Computed values

K6Au2PbO2 [Fd-3m, no. 227] by r²SCAN+rVV10 => average volume per atom 27.3 Å³/atom
Er5Os3Ag2 [P4/mmm, no. 123] by r2SCAN => formation energy -0.38 eV atom⁻¹